According to PBE, Na2Ti2Sb2O (I4/mmm) (+2.4% biaxial strain in the (110) plane) has a total magnetic moment per atom of 0.06 μB/atom.